With PBEsol, we obtain for K5AgO2Se (P4/mmm) a G_VRH of 11.85 GPa, a Hill-averaged Young's modulus of 30.81 GPa, an elastic stiffness constant C11 of 47.66 GPa, an elastic stiffness constant C12 of 7.92 GPa and an elastic stiffness constant C13 of 15.42 GPa.